the gas-phase dissociative electron attachment e⁻ + SnCpCl3 → SnCpCl2⁻ + Cl was studied in ωB97M-V//ωB97X-D3(BJ) (remark: not checked against measurements), where its thermochemical threshold energy at 0 K equals -0.11 eV. the gas-phase ion-pair formation e⁻ + Cr(CO)5(SMe2) → Cr(CO)5⁻ + Me2S⁺ + e⁻ was studied in r²SCAN-D4//ωB97X-D3(BJ) (remark: not checked against measurements), where its thermochemical threshold energy at 0 K equals 7.45 eV. the gas-phase dissociative electron attachment e⁻ + Ni(vtms)(CO)3 → Ni(vtms)(CO)2⁻ + CO (vtms: vinyltrimethylsilane) was studied in PBE0-D3(BJ)//ωB97X-D3(BJ) (remark: not checked against measurements; the double hybrid and the other functionals disagree), where its thermochemical threshold energy at 0 K equals 0.08 eV. Within r²SCAN-D4//ωB97X-D3(BJ), Cr(CO)4(OH2)⁻ formation from gaseous Cr(CO)5(OH2) by electron-induced dipolar dissociation with loss of CO⁺ (remark: not checked against measurements) is found to have a thermochemical threshold energy at 0 K of 13.94 eV. the gas-phase DEA reaction TaCl4(NiPr2) + e⁻ → TaCl3(NiPr2)⁻ + Cl was studied in B2GP-PLYP-D3(BJ)//ωB97X-D3(BJ) (remark: not checked against measurements; a ground state's spin is unsure), where its thermochemical threshold energy at 0 K equals 2.82 eV.